Calculated properties

DFT (r2SCAN) run on WTi2SiC4 (11-20) surface [P3m1, trigonal], slab thickness = 4.8 Å finished: electron affinity = 3.79 eV
optB88-vdW run on LiInS2 [Pna21], (100) surface, 6.9 Å film finished: electron affinity = 4.35 eV
DFT (LDA) run on InGaNSb [Pmn21], (100) surface, 7.6 Å film finished: electron affinity = 4.30 eV
hybrid DFT (HSE06) run on half-Heusler TiNiGe [F-43m], (110) surface, 7.9 Å film finished: electron affinity = 3.87 eV
hybrid DFT (HSE06) run on Y2Se3 (001) surface [Fddd, orthorhombic], slab thickness = 12.1 Å finished: electron affinity = 3.24 eV
hybrid DFT (HSE06) run on LaAsS [Pnma], (010) surface, 7.9 Å film finished: electron affinity = 4.24 eV
MS0 run on B2NP (100) surface [Pmn21, orthorhombic], slab thickness = 7.2 Å finished: electron affinity = 3.80 eV
vdW-DF2 run on Zr2N2O (110) surface [C2/m, monoclinic], slab thickness = 11.7 Å finished: electron affinity = 3.62 eV